Computed values

With r²SCAN+rVV10, we obtain for a surface O atom (bonded to 2 Hf, and to C of the adsorbate; 0.9 Å below the adsorbate-free surface's top heavy atom) beside intact adsorbed CF2 on (-111)-oriented monoclinic HfO2 after surface hydroxylation (2.3 × 10¹⁴ terminal and 2.3 × 10¹⁴ bridging OH groups/cm²) (coverage 0.76 per nm²) (remark: at best metastable, as a reacted form is lower; a bond of the surface opens) a minimum bond distance r_min(O–Hf) of 2.12 Å, a d_max(O–Hf) of 2.26 Å and an oxygen–carbon bond distance to the adsorbate of 1.39 Å.